Simulation summary

HSE06 hybrid DFT predicts that Tc on Al's site in α-Al2O3 [R-3c] (charge 0, spin 1, about C1 symmetry, nucleus: Al with 6 O at 1.85 to 1.96 Å, 2.84 Å from the atom with the most spin) (remark: the isotropic part lacks core polarization) has a principal ²⁷Al hyperfine coupling of smallest magnitude of 4.58 MHz, an intermediate-magnitude principal component of A(²⁷Al) of 4.69 MHz and a largest-magnitude principal value of the ²⁷Al hyperfine tensor of 7.00 MHz.

HSE06 hybrid DFT predicts that a beryllium–vacancy defect pair (Be(Al)–V(N)) in Al1 N1 (charge -1, spin 1/2, about Cs symmetry, nucleus: Al with 3 N at 1.90 to 1.91 Å, with the most spin) (remark: the isotropic part lacks core polarization) has a principal ²⁷Al hyperfine coupling of smallest magnitude of 426 MHz, an intermediate-magnitude principal component of A(²⁷Al) of 427 MHz and a largest-magnitude principal value of the ²⁷Al hyperfine tensor of 500 MHz.